First-principles data

Crystal; Space group; System; Functional; Remark; Result
theta-Al₂O₃; -; nitrogen at the oxygen position, charge 0, spin 1/2, on the O site with 3 Al at a mean 1.79 Å, about Cs symmetry, nucleus: N with 3 Al at 1.82 to 1.91 Å, part of the defect and with the most spin; HSE06; -; "¹⁴N HFC principal value Aii (lowest in magnitude) -15.7 MHz; nitrogen-14 hyperfine interaction tensor eigenvalue with the middle absolute value -15.9 MHz; ¹⁴N hyperfine A-tensor eigenvalue with the largest absolute value 104 MHz; core-polarization contribution to the ¹⁴N isotropic hyperfine coupling constant -39.2 MHz"
fragmentation of surface-bound Mo(NH₃)F₂ into surface-bound MoF₂ and NH₃ on the (001) face of beta-Mo₂N terminated by molybdenum and nitrogen; -; -; harmonic transition-state theory on r2SCAN+rVV10//rev-vdW-DF2; "the same calculation in rev-vdW-DF2 missed its lab check on barriers; the program warned about an electronic state"; log10 of the reverse rate constant in s⁻¹ at 300 °C, per site at unit coverages 6.8
reaction Mo(CH3NCH2)(N(CH3)2)* → Mo(N(CH3)2)* + CH3NCH2* on Mo(110); -; -; r2SCAN+rVV10//rev-vdW-DF2; this method puts whole depositions too far uphill; energy of reaction with all species adsorbed separately 0.56 eV
the reaction SiCl2I* → SiCl2* + I* on Si-terminated Mo3Si(110); -; -; RPBE//rev-vdW-DF2; -; activation barrier relative to the adsorbed reactant 0.11 eV
AlN:Gd (16.7 cat%), layered hexagonal structure with the layers fixed flat; -; lattice-matched in plane to wurtzite (0001), biaxially strained by -2%, one SQS supercell (Al₄₀Gd₈N₄₈); PBEsol; not checked against measurements; "cell length a 3.169 Å; c-axis lattice parameter 5.024 Å"
amorphous multicomponent oxide with In, Ga and Zn cations in a mole ratio of 5:1:3; -; "O atom (neighbours Ga at 1.83 Å (which has 4 O), Zn at 1.95 Å (4 O), In at 2.04 Å (6 O); 2.49 Å from the defect) at interstitial H (charge -1; as H on metal; nearest metals Zn at 1.6 Å, Zn at 1.7 Å, Zn at 2.9 Å, In at 2.9 Å and Ga at 3.0 Å)"; r2SCAN ΔSCF; "not checked against measurements; a learned potential made the glass; usually not the lowest form at this charge; without the cell's charged background, about 0.2 eV higher per unit of positive charge"; O 1s binding energy relative to the average for oxygen in the defect-free film -0.41 eV
neutral Cu atom interacting with a neutral Ta atom in vacuum; -; head-on approach along the lowest potential curve found, at the stated c.m. energy; scalar-relativistic PBE0; "not checked against measurements; lacks spin-orbit coupling, which matters here"; "r_min at 1 eV 1.861 Å; r_min at 3 eV 1.746 Å; r_min at 10 eV 1.544 Å; r_min at 30 eV 1.319 Å; r_min at 100 eV 1.072 Å"
dissociation of BN(C(CH₃)(NCH₃))(CH₃)* into Me-amd* and B* on the Ru(101̄5) surface; -; Me-amd: N,N'-dimethylacetamidinate; harmonic transition-state theory on RPBE//rev-vdW-DF2; -; "log10 of the forward rate coefficient in s⁻¹ at 200 °C 3.7; log10 of the forward rate coefficient in s⁻¹ at 300 °C 5.3; log10 of the forward rate coefficient in s⁻¹ at 400 °C 6.4; log10 of the reverse rate constant in s⁻¹ at 300 °C, per site at unit coverages 6.3"
gaseous SbCl3(OH2); -; name: aquatrichloroantimony; ωB97M-V//ωB97X-D3(BJ); -; "Cl(3p) character of the hole left by vertical ionisation 54 %; Sb(5p) character of the hole left by vertical ionisation 21 %; Sb(5s) character of the hole left by vertical ionisation 20 %; RMS radius of the vertically ionized orbital 2.2 Å"
layered hexagonal GaN co-doped with 4.17 cat% Mg and 4.17 cat% Zr, held flat; -; zero external stress, random alloy modelled by one Ga₄₄Mg₂Zr₂N₄₈ SQS; r2SCAN; not checked against measurements; "cell length a 3.332 Å; c-axis lattice parameter 4.725 Å"
gaseous AsH(OH); -; name: hydrido(hydroxo)arsenic; B2GP-PLYP-D3(BJ)//ωB97X-D3(BJ); not checked against measurements; "IE_v 8.35 eV; adiabatic ionisation energy 8.27 eV; VEA 0.55 eV; adiabatic electron affinity Eea 0.87 eV; vertical detachment energy of the anion 1.08 eV"
aqueous cleavage of the Sn-O bond of Sn(CH3)(OH)2-OSn(OH)2CH3 (a cluster model of a tin-oxo resist) by OH⁻; -; 3 additional explicit water molecules, 1 M etchant, hydrolysis; ωB97M-V/C-PCM//B3LYP-D4; "this method missed its lab check; rough, as its top isn't a saddle; the metal has fewer neighbors than in many solids, so may react far more easily than its film; the metal may hold too few waters; ωB97M-V's barriers on metals are below measured ones; forms with a further bridge, which can be much lower, were left out"; "ΔG‡(25 °C, largest rise from reactants or any earlier minimum) 39.2 kJ/mol; log₁₀(k_TST/s⁻¹) per bond (25 °C, [etchant] = 1 M) 5.9"
β-Ga₂O₃; -; palladium at the gallium position, lowest-energy configuration for each charge state; DD-r2SCAN; "the supercell may bias an open shell's anisotropy; not checked against measurements"; "rate of change of formation energy with (001) in-plane biaxial tensile strain at charge 0 -81 meV/%; slope of defect formation energy vs. axial tensile strain, uniaxial stress in the [100] direction, q = 0 6 meV/%"
gas-phase dissociation HNEt2⁺ → NHEt⁺ (rearranged) + C2H5; -; parent molecule: diethylamine; ωB97M-V//ωB97X-D3(BJ); not checked against measurements; dissociation energy D_0 0.78 eV
adsorbate-free Cu(111) surface; -; ordered monolayer of the phosphonic acid C12H24F3O3P (R-PO(OH)2 → RPO3H* + ½ H2, R = 12,12,12-trifluorododecyl), Γ = 4.55 molecules nm⁻², 1/cell; rev-vdW-DF2; "this kind of calculation missed its lab check; such changes were mostly too negative"; Φ_coated − Φ_uncoated -0.11 eV
clean RuAl(110); -; "surface Ru atom (bonded to H, 6 Al and 4 Ru, and to Cl of the adsorbate; 0.1 Å above the adsorbate-free surface's top heavy atom) beside reacted HCl (split into Cl (on Al and Ru) and H (on Ru)), coverage 1.00 × 10¹⁴ cm⁻²"; r2SCAN+rVV10; other products may be lower; "internuclear distance of the ruthenium-hydrogen bond 1.78 Å; shortest Ru-Al bond distance 2.55 Å; maximum bond distance r_max(Ru–Al) 2.68 Å; shortest Ru-Ru bond distance 2.90 Å; maximum Ru–Ru bond length 3.07 Å; Ru–Cl(ads) bond length 2.50 Å"
diamond cubic Si; Fd3̄m; carbon on a lattice site paired with the carbon interstitial, charge -1, spin 1/2, about C2v symmetry, nucleus: Si with 4 Si at 2.34 to 2.36 Å, 5.49 Å from the atom with the most spin, mean of 4 alike; HSE06; -; "Voronoi spin population of the atom 0.009 electrons; l = 0 projected spin population in the atom's PAW sphere 0.001 electrons; p-orbital spin population in the atom's PAW sphere 0.002 electrons"
a-InGaZnO₄ at a low density of 5.53 g/cm³; -; "O atom (neighbours Ga at 1.81 Å (which has 4 O), Ga at 1.83 Å (4 O); 2.63 Å from the defect) at an O vacancy holding one H (charge +1; as H on metal; the missing O was bonded to 1 In, 2 Ga and 1 Zn; nearest metals Ga at 1.7 Å, In at 2.5 Å, Ga at 2.6 Å, Zn at 2.7 Å and Ga at 3.4 Å)"; r2SCAN; "such values missed their lab check; a learned potential made the glass; the sign means little, as η is near 1"; "NQCC C_Q for ¹⁷O 5.11 MHz; electric field gradient asymmetry parameter 0.98"
gaseous Mo(CO)2(CNMe); -; name: dicarbonyl(methyl isocyanide)molybdenum; CCSD(T)//ωB97X-D3(BJ); -; IE_v 7.11 eV
wurtzite-type Al₀.₆₇Sc₀.₃₃N with lanthanum substituted on 8.33% of the cation sites; -; (0001) film, equibiaxial strain +3%, one SQS realization, cell contents Al₂₈Sc₁₆La₄N₄₈; PBEsol; not checked against measurements; √(C33^D/ρ) 7.55 km/s
HfN; Fm-3m; Na migration by the interstitial mechanism; PBEsol on r2SCAN geometries; not checked against measurements; "barrier to long-range 3D migration 1.27 eV; solution energy at the highest saddle point, relative to bulk Na 11.17 eV"
a free-standing (011) film of 12 cation layers cut from monoclinic (P21/c) ZrO2; -; bare; r2SCAN+rVV10; not checked against measurements; "cation layer 1–2 spacing (surface layer = 1, avg. of both sides) 1.287 Å; cation layer 2–3 spacing (surface layer = 1, avg. of both sides) 2.271 Å; cation layer 3–4 spacing (surface layer = 1, avg. of both sides) 1.508 Å; cation layer 4–5 spacing (surface layer = 1, avg. of both sides) 2.165 Å; cation layer 5–6 spacing (surface layer = 1, avg. of both sides) 1.541 Å; cation layer 6–7 spacing (surface layer = 1, avg. of both sides) 2.151 Å"
amorphous HfO₂ with 6.7 OH/nm²; -; "reaction Ru(tmm)(CO)3 → Ru(tmm)(CO)2* + CO (Ru(tmm)(CO)3 = tricarbonyl(trimethylenemethane)ruthenium) at a full inhibitor layer of butylphosphonic acid (bound by BuPO3H2 + OH* → PC4H10O3* + H2O; 3.3 per nm²), A = 1.19 nm², P = 10 Pa"; transition-state theory on ωB97M-V//r2SCAN+rVV10; "not checked against measurements; a higher saddle may lie on the way; an unconfirmed saddle; an upper limit; assumes that the by-product leaves freely; one patch of a glass that a learned potential made; the final products' energy is unknown; with estimated vibrations"; "log10 of the net rate per site in s⁻¹ at 150 °C, ignoring competing reactions -29.9; log10 of the net rate per site in s⁻¹ at 250 °C, ignoring competing reactions -24.3; log10 of the net rate per site in s⁻¹ at 350 °C, ignoring competing reactions -20.5"
CCCC(ads) → CCC(ads) + C(ads) on Si-terminated CoSi₂(111); -; -; harmonic transition-state theory on RPBE//rev-vdW-DF2; "the surface itself rearranges; the saddle has no imaginary mode on a rigid slab"; "log10 of the forward rate coefficient in s⁻¹ at 200 °C -6.3; log10 of the forward rate coefficient in s⁻¹ at 300 °C -2.9; log10 of the forward rate coefficient in s⁻¹ at 400 °C -0.5; log10 of the reverse rate constant in s⁻¹ at 300 °C, per site at unit coverages 9.1"